{"formula": "RhAl (rhodium aluminide)", "sg": "Pm-3m", "case": "Ca-on-Al substitution (Ca_Al)", "xc": "RPBE on r2SCAN geometries", "remark": "not checked against measurements", "heat of solution of calcium (references: bulk Ca and bulk Al) [eV]": 2.09}
{"formula": "NbSi2 (niobium disilicide)", "sg": "P6222", "case": "Co-on-Nb substitution (Co_Nb)", "xc": "r²SCAN", "remark": "not checked against measurements", "heat of solution of cobalt (references: bulk Co and bulk Nb) [eV]": 2.53}
{"formula": "an extra K atom in amorphous Ru50Ti50", "case": "relaxed from the largest voids, mean over sites", "xc": "r²SCAN", "remark": "not checked against measurements; a learned potential made the glass; the glass settled further at some sites", "solution energy referenced to bulk K [eV]": 4.19, "solution energy at the saddle point of the lowest-barrier hop, relative to bulk K [eV]": 5.23}
{"formula": "TiSi2 (titanium disilicide)", "sg": "Cmcm", "case": "Ta-on-Ti substitution (Ta_Ti)", "xc": "RPBE on r2SCAN geometries", "remark": "not checked against measurements", "heat of solution of tantalum (references: bulk Ta and bulk Ti) [eV]": 0.68}